Relaxed structures from a DFT study of interstitial Li at the I2 stacking fault on (0001) in CdSe (P63mc)

They can include metastable forms, forms that only their symmetry keeps from distorting, and reference structures, such as a clean host or a free molecule. Many lattices were held, and may come from another functional. Learned potentials proposed many of the starting structures, and made any amorphous part.

A periodic cell with the fault and a point defect at one site (96 Cd, 1 Li and 96 Se atoms, charge +1), relaxed in r2SCAN:
193
Lattice="13.0401 -7.5287 0 0 15.0574 0 -2.1733 -1.2548 28.355" pbc="T T T"
Cd 6.533 -3.761 0.003
Cd 10.881 -3.761 0.005
Cd 0.011 0.003 0
Cd 4.36 0.002 0.004
Cd 8.708 0.001 0.001
Cd 2.186 3.768 0.005
Cd 6.534 3.768 0.005
Cd 10.88 3.768 0.004
Cd 0.012 7.533 0.003
Cd 4.359 7.534 0.001
Cd 8.706 7.535 0.002
Cd 2.184 11.297 0.005
Se 6.533 -3.766 2.665
Se 10.884 -3.768 2.667
Se 0.015 -0.002 2.663
Se 4.36 -0.002 2.666
Se 8.707 -0.003 2.663
Se 2.188 3.762 2.666
Se 6.533 3.761 2.667
Se 10.883 3.762 2.665
Se 0.014 7.526 2.665
Se 4.361 7.526 2.663
Se 8.709 7.528 2.664
Se 2.188 11.293 2.666
Cd 10.883 -6.278 3.541
Cd 4.362 -2.51 3.542
Cd 8.709 -2.514 3.535
Cd 2.188 1.253 3.541
Cd 6.535 1.25 3.541
Cd 10.881 1.252 3.537
Cd 0.018 5.017 3.542
Cd 4.361 5.017 3.541
Cd 8.708 5.017 3.535
Cd 2.188 8.782 3.536
Cd 6.535 8.781 3.536
Cd 0.015 12.548 3.541
Se 10.88 -6.287 6.21
Se 4.357 -2.516 6.21
Se 8.705 -2.52 6.202
Se 2.183 1.244 6.212
Se 6.526 1.24 6.21
Se 10.877 1.245 6.203
Se 0.016 5.007 6.211
Se 4.353 5.006 6.21
Se 8.703 5.008 6.202
Se 2.184 8.774 6.203
Se 6.529 8.774 6.202
Se 0.01 12.542 6.21
Cd 6.532 -3.774 7.071
Cd 10.877 -3.774 7.07
Cd 0.013 -0.009 7.087
Cd 4.353 -0.009 7.089
Cd 8.705 -0.011 7.071
Cd 2.185 3.749 7.09
Cd 6.531 3.752 7.07
Cd 10.876 3.754 7.071
Cd 0.011 7.52 7.071
Cd 4.358 7.518 7.072
Cd 8.702 7.517 7.07
Cd 2.184 11.282 7.071
Se 6.529 -3.777 9.742
Se 10.868 -3.773 9.743
Se 8.702 -0.014 9.742
Se 6.526 3.752 9.743
Se 10.867 3.751 9.742
Se 0.005 7.524 9.742
Se 4.351 7.52 9.743
Se 8.692 7.513 9.741
Se 2.178 11.279 9.744
Se 0.003 -0.011 9.766
Se 4.345 -0.01 9.769
Se 2.175 3.75 9.77
Cd 10.856 -6.282 10.596
Cd 4.353 -2.532 10.6
Cd 8.696 -2.52 10.613
Cd 2.173 1.242 10.612
Cd 6.534 1.244 10.6
Cd 10.871 1.244 10.611
Cd -0.006 5.018 10.6
Cd 4.359 5.013 10.601
Cd 8.698 5.006 10.612
Cd 2.179 8.77 10.614
Cd 6.524 8.772 10.611
Cd 0.002 12.524 10.599
Se 10.834 -6.295 13.271
Se 4.364 -2.539 13.275
Se 8.689 -2.521 13.284
Se 6.54 1.232 13.274
Se 10.86 1.245 13.281
Se -0.01 5.038 13.274
Se 4.346 5.033 13.275
Se 8.687 5.007 13.283
Se 2.168 8.773 13.284
Se 6.514 8.772 13.282
Se -0.025 12.52 13.274
Se 2.165 1.241 13.36
Cd 2.17 -1.364 14.112
Cd -0.092 2.548 14.104
Cd 4.421 2.542 14.107
Cd 8.672 -5.024 14.164
Cd 6.521 -1.271 14.164
Cd 10.846 -1.255 14.165
Cd 8.701 2.505 14.163
Cd 2.169 6.269 14.163
Cd 6.528 6.271 14.163
Cd 10.856 6.259 14.158
Cd -0.008 10.011 14.163
Cd 4.342 10.009 14.164
Li 2.155 1.231 15.962
Se 8.708 -5.043 16.828
Se 6.546 -1.278 16.826
Se 10.887 -1.267 16.828
Se 2.165 -1.207 16.825
Se 0.042 2.472 16.819
Se 4.286 2.471 16.819
Se 8.666 2.485 16.827
Se 10.826 6.249 16.821
Se 2.168 6.307 16.825
Se 6.488 6.258 16.827
Se -0.014 10.06 16.826
Se 4.349 10.059 16.827
Cd 6.541 -3.783 17.731
Cd 10.85 -3.763 17.729
Cd 8.713 -0.02 17.732
Cd 10.832 3.745 17.731
Cd 6.518 3.761 17.725
Cd 8.659 7.507 17.731
Cd -0.005 7.555 17.73
Cd 4.342 7.553 17.731
Cd 2.167 11.27 17.73
Cd -0.101 -0.058 17.8
Cd 4.426 -0.058 17.802
Cd 2.164 3.86 17.794
Se 6.527 -3.764 20.384
Se 10.876 -3.765 20.376
Se -0.005 -0.001 20.424
Se 4.356 -0.001 20.426
Se 8.699 -0.001 20.385
Se 2.173 3.775 20.42
Se 6.513 3.763 20.373
Se 10.862 3.766 20.384
Se 0.002 7.538 20.383
Se 4.345 7.536 20.384
Se 8.69 7.528 20.384
Se 2.175 11.304 20.376
Cd 8.698 -5.019 21.274
Cd 2.176 -1.26 21.297
Cd 6.542 -1.263 21.295
Cd 10.874 -1.25 21.274
Cd -0.006 2.518 21.298
Cd 4.354 2.519 21.296
Cd 8.691 2.51 21.273
Cd 2.173 6.299 21.293
Cd 6.515 6.277 21.272
Cd 10.849 6.267 21.294
Cd -0.001 10.047 21.274
Cd 4.351 10.045 21.274
Se 8.706 -5.012 23.928
Se 6.532 -1.25 23.944
Se 2.184 -1.249 23.944
Se 10.877 -1.248 23.928
Se 0.009 2.517 23.945
Se 4.356 2.518 23.944
Se 8.699 2.517 23.927
Se 2.181 6.285 23.942
Se 6.528 6.28 23.927
Se 10.874 6.279 23.943
Se 0.01 10.048 23.928
Se 4.356 10.048 23.928
Cd 6.532 -3.763 24.82
Cd 10.873 -3.753 24.824
Cd 0.009 0.006 24.825
Cd 4.359 0.007 24.827
Cd 8.707 0.01 24.819
Cd 2.183 3.776 24.827
Cd 6.533 3.776 24.824
Cd 10.874 3.766 24.819
Cd 0.005 7.541 24.82
Cd 4.359 7.54 24.818
Cd 8.699 7.538 24.818
Cd 2.183 11.296 24.824
Se 6.533 -3.763 27.477
Se 10.879 -3.76 27.48
Se 0.012 0.003 27.481
Se 4.36 0.003 27.482
Se 8.706 0.005 27.477
Se 2.186 3.768 27.482
Se 6.533 3.769 27.48
Se 10.878 3.767 27.476
Se 0.011 7.534 27.477
Se 4.359 7.533 27.475
Se 8.705 7.533 27.475
Se 2.185 11.295 27.48

A periodic cell with the fault and a point defect at one site (96 Cd, 1 Li and 96 Se atoms, charge +1), relaxed in r2SCAN:
193
Lattice="13.0401 -7.5287 0 0 15.0574 0 -2.1733 -1.2548 28.355" pbc="T T T"
Cd 4.343 -0.002 -0.002
Cd 2.169 3.763 -0.002
Cd 6.515 3.761 0.002
Cd 10.86 3.762 -0.003
Cd 4.342 7.523 -0.002
Cd 8.688 7.524 -0.003
Se 6.517 -3.767 2.656
Se 10.864 -3.767 2.656
Se -0.004 -0.003 2.655
Se 4.348 -0.002 2.665
Se 8.686 -0.002 2.665
Se 2.174 3.763 2.666
Se 6.517 3.761 2.673
Se 10.86 3.763 2.665
Se -0.003 7.526 2.656
Se 4.343 7.521 2.666
Se 8.69 7.522 2.665
Se 2.17 11.291 2.656
Cd 10.865 -6.276 3.525
Cd 4.344 -2.514 3.525
Cd 8.691 -2.515 3.525
Cd 2.169 1.25 3.524
Cd 6.518 1.253 3.544
Cd 10.865 1.25 3.524
Cd -0.004 5.017 3.525
Cd 4.346 5.015 3.545
Cd 8.689 5.015 3.543
Cd 2.169 8.782 3.525
Cd 6.517 8.783 3.524
Cd -0.002 12.546 3.525
Se 10.869 -6.274 6.195
Se 4.346 -2.518 6.196
Se 8.692 -2.519 6.196
Se 2.167 1.248 6.196
Se 6.517 1.25 6.225
Se 10.868 1.248 6.195
Se -0.006 5.019 6.196
Se 4.344 5.015 6.225
Se 8.692 5.016 6.224
Se 2.167 8.783 6.196
Se 6.517 8.785 6.195
Se 0.003 12.547 6.196
Cd 6.519 -3.765 7.072
Cd 10.866 -3.767 7.07
Cd -0.005 -0.004 7.071
Cd 4.332 -0.013 7.058
Cd 8.703 -0.013 7.058
Cd 2.157 3.754 7.058
Cd 6.519 3.76 7.057
Cd 10.879 3.755 7.056
Cd 0.001 7.525 7.071
Cd 4.343 7.54 7.058
Cd 8.693 7.541 7.055
Cd 2.172 11.291 7.07
Se 6.515 -3.766 9.743
Se 10.862 -3.768 9.742
Se -0.008 -0.006 9.743
Se 4.316 -0.023 9.734
Se 8.715 -0.022 9.733
Se 2.14 3.746 9.734
Se 10.891 3.746 9.731
Se -0.002 7.523 9.742
Se 4.341 7.554 9.734
Se 8.691 7.556 9.731
Se 2.169 11.287 9.742
Se 6.517 3.758 9.806
Cd 10.874 -6.269 10.621
Cd 4.339 -2.532 10.624
Cd 8.689 -2.53 10.623
Cd 2.159 1.244 10.623
Cd 6.515 1.153 10.555
Cd 10.871 1.245 10.623
Cd -0.02 5.021 10.623
Cd 4.26 5.06 10.554
Cd 8.773 5.063 10.55
Cd 2.156 8.787 10.623
Cd 6.515 8.789 10.623
Cd 0.011 12.549 10.622
Li 6.518 3.757 12.391
Se 10.834 -6.288 13.285
Se 4.335 -2.487 13.287
Se 8.692 -2.488 13.287
Se 2.132 1.23 13.285
Se 10.895 1.23 13.285
Se 6.514 1.309 13.27
Se 0.015 4.996 13.286
Se 4.393 4.983 13.269
Se 8.637 4.985 13.266
Se 2.193 8.769 13.286
Se 6.513 8.819 13.285
Se -0.028 12.525 13.285
Cd 8.688 -4.994 14.188
Cd 2.14 -1.277 14.187
Cd 6.513 -1.267 14.184
Cd 10.886 -1.277 14.187
Cd -0.035 2.491 14.187
Cd 4.253 2.453 14.248
Cd 8.774 2.456 14.246
Cd 2.162 6.272 14.182
Cd 10.866 6.273 14.182
Cd 6.515 6.369 14.245
Cd 0.021 10.019 14.187
Cd 4.337 10.064 14.187
Se 8.682 -5.012 16.839
Se 2.153 -1.262 16.838
Se 10.866 -1.26 16.839
Se 6.51 -1.238 16.831
Se -0.018 2.5 16.838
Se 2.182 6.261 16.829
Se 10.839 6.26 16.829
Se -0.002 10.029 16.839
Se 4.339 10.045 16.839
Se 4.33 2.502 16.872
Se 8.69 2.503 16.87
Se 6.511 6.278 16.87
Cd 6.51 -3.752 17.728
Cd 10.857 -3.767 17.739
Cd -0.024 -0.011 17.726
Cd 4.323 -0.019 17.745
Cd 8.696 -0.018 17.746
Cd 2.143 3.759 17.744
Cd 6.51 3.762 17.742
Cd 10.876 3.758 17.746
Cd 0.004 7.518 17.727
Cd 4.33 7.544 17.745
Cd 8.691 7.544 17.746
Cd 2.164 11.29 17.74
Se 6.508 -3.763 20.383
Se 10.855 -3.767 20.392
Se -0.015 -0.004 20.381
Se 4.334 -0.006 20.395
Se 8.684 -0.006 20.396
Se 2.16 3.762 20.394
Se 6.509 3.762 20.393
Se 10.858 3.762 20.396
Se -0.007 7.524 20.382
Se 4.334 7.529 20.395
Se 8.684 7.529 20.396
Se 2.162 11.291 20.392
Cd 8.679 -5.016 21.277
Cd 2.156 -1.257 21.277
Cd 6.509 -1.259 21.282
Cd 10.861 -1.258 21.278
Cd -0.014 2.503 21.276
Cd 4.334 2.506 21.276
Cd 8.683 2.506 21.277
Cd 2.161 6.272 21.281
Cd 6.508 6.273 21.276
Cd 10.857 6.273 21.282
Cd -0.009 10.03 21.277
Cd 4.337 10.041 21.278
Se 8.685 -5.02 23.934
Se 2.165 -1.256 23.934
Se 6.512 -1.256 23.937
Se 10.86 -1.256 23.935
Se -0.007 2.506 23.934
Se 4.339 2.507 23.933
Se 8.684 2.507 23.933
Se 2.166 6.27 23.937
Se 6.511 6.271 23.933
Se 10.86 6.272 23.937
Se -0.007 10.034 23.934
Se 4.34 10.037 23.935
Cd 6.512 -3.766 24.816
Cd 10.86 -3.767 24.812
Cd -0.008 -0.002 24.818
Cd 4.337 -0.001 24.815
Cd 8.686 -0.002 24.815
Cd 2.165 3.76 24.815
Cd 6.511 3.762 24.815
Cd 10.859 3.76 24.812
Cd -0.007 7.525 24.816
Cd 4.339 7.527 24.815
Cd 8.684 7.527 24.812
Cd 2.165 11.292 24.812
Se 6.514 -3.766 27.476
Se 10.862 -3.769 27.474
Se -0.004 -0.002 27.479
Se 4.341 -0.001 27.477
Se 8.686 -0.002 27.477
Se 2.169 3.76 27.478
Se 6.512 3.76 27.477
Se 10.859 3.76 27.474
Se -0.004 7.524 27.477
Se 4.341 7.523 27.477
Se 8.685 7.525 27.474
Se 2.167 11.292 27.474
Cd 8.688 -5.023 28.345
Cd 10.861 -1.259 28.345
Cd 10.86 6.271 28.344
Cd -0.006 10.035 28.345
Cd 4.34 10.035 28.345
Cd 6.513 -1.256 28.352
